Calculated properties

r2SCAN+rVV10 run on LiBa₂Ag₃S₄ (P-4m2, no. 115) finished: theoretical least direct gap = 1.73 eV
r2SCAN meta-GGA run on NdH(BH₄)₂ (Cm, no. 8) (remark: 4f levels left out) finished: theoretical least direct gap = 3.74 eV
r2SCAN meta-GGA run on Sr₄Cu₃GaO₈ (I4/mmm, no. 139) finished: theoretical least direct gap = 1.08 eV
HSE06 hybrid DFT run on LiNbN2 (P21/m) finished: theoretical least direct gap = 2.24 eV
r2SCAN meta-GGA run on K₄CuO₄ (P-42₁c, no. 114) finished: theoretical least direct gap = 1.00 eV
HSE06 hybrid DFT run on Rb₃CuO₂ (P4₂/mnm, no. 136) finished: theoretical least direct gap = 3.05 eV
HSE06 hybrid DFT run on Al₇Se₁₀ (R32, no. 155) finished: theoretical least direct gap = 2.99 eV, density = 3.64 g/cm³
r2SCAN meta-GGA run on Ba₂Zn(BO₃)₂ (R-3m, no. 166) finished: theoretical least direct gap = 4.49 eV
HSE06 hybrid DFT run on Cs₂Al₂As₂O₇ (Imm2, no. 44) finished: theoretical least direct gap = 4.96 eV
HSE06 hybrid DFT run on CsPaS₃ (P6₃/mmc, no. 194) finished: theoretical least direct gap = 2.07 eV
HSE06 hybrid DFT run on HfSeS (P-3m1, no. 164) finished: theoretical least direct gap = 2.41 eV
r2SCANh run on cubic double perovskite BaBiO₃ finished: theoretical least direct gap = 1.92 eV, density = 7.91 g/cm³, energy above competing phases = 20 meV/atom; vs observed: BaBiO3 (orthorhombic): density 7.88 g/cm³
HSE06 hybrid DFT run on K2NiF4-type Ca₂GeO₄ (I4/mmm, no. 139) finished: theoretical least direct gap = 5.61 eV
r2SCAN+rVV10 run on CsKHgSe2 (Pmc21) finished: theoretical least direct gap = 2.12 eV
r2SCAN+U run on BaFe2O4 (P6322) finished: theoretical least direct gap = 3.72 eV
HSE06 hybrid DFT run on RbAg₂VS₄ (P2, no. 3) finished: theoretical least direct gap = 1.95 eV
HSE06 hybrid DFT run on TlInI₂ (Pmma, no. 51) finished: theoretical least direct gap = 1.91 eV
HSEsol run on CsLuSiS₄ (C2/m, no. 12) finished: theoretical least direct gap = 3.56 eV, density = 3.98 g/cm³, energy above competing phases = 47 meV/atom
HSE06 hybrid DFT run on ZnPtTe₂ (P4₂/mmc, no. 131) finished: theoretical least direct gap = 1.42 eV
r2SCAN+U+rVV10 run on CrF₂ (P2₁/c, no. 14) finished: theoretical least direct gap = 1.96 eV
HSE06 hybrid DFT run on KBaSb (Pnma, no. 62) finished: theoretical least direct gap = 1.46 eV
r2SCAN+rVV10 run on NaLiAg₂S₂ (P-4m2, no. 115) finished: theoretical least direct gap = 0.75 eV
HSE06+D3 run on PbFCl-type CaHBr finished: theoretical least direct gap = 4.98 eV, density = 3.66 g/cm³, energy above competing phases = -44 meV/atom; vs observed: density 3.41 g/cm³ (PbFCl type)
HSE06 hybrid DFT run on Au₄P₂S₆ (P-1, no. 2) finished: theoretical least direct gap = 1.65 eV
r2SCAN+rVV10 run on Ba₂PCl (R-3m, no. 166) finished: theoretical least direct gap = 1.33 eV
HSE06 hybrid DFT run on V2MoO8 (P-3m1) finished: theoretical least direct gap = 2.62 eV
HSE06 hybrid DFT run on Na₅Cu₃Au₂O₁₀ (C2/m, no. 12) finished: theoretical least direct gap = 2.43 eV
HSE06 hybrid DFT run on Pb₂Bi₄Sb₂Te₁₁ (R-3m, no. 166) finished: theoretical least direct gap = 0.74 eV
HSE06 hybrid DFT run on Cs₂CaTa₂O₇ (I4/mmm, no. 139) finished: theoretical least direct gap = 4.24 eV
HSE06 hybrid DFT run on HgCdAl₄O₈ (F-43m, no. 216) finished: theoretical least direct gap = 3.51 eV
HSE06 hybrid DFT run on Pd₅Cl₁₄ (C2, no. 5) finished: theoretical least direct gap = 1.66 eV
HSE06 hybrid DFT run on Cs₃NaMo₂O₈ (P-3m1, no. 164) finished: theoretical least direct gap = 6.27 eV, density = 4.18 g/cm³, energy above competing phases = 5 meV/atom